At the r²SCAN+rVV10 level, AsCl3 adsorbed on α-cristobalite SiO2(101) with 4.9 × 10¹⁴ single silanols per cm² (intact molecule, surface coverage 0.61 nm^-2) shows a shortest H···Cl hydrogen-bond distance (surface O-H donor) of 2.26 angstrom and a largest As-Cl bond length change upon adsorption of 0.070 angstrom. At the r²SCAN+rVV10 level, 1-dimethylamino-2-methyl-2-propanol adsorbed on hydroxylated α-Al2O3(0001), with 15.3 bridging OH per nm² (intact molecule, surface coverage 0.73 nm^-2) shows a shortest O-H···O hydrogen bond length, from the adsorbate's H to the acceptor of 1.65 angstrom and a largest O-H bond length change upon adsorption of 0.024 angstrom.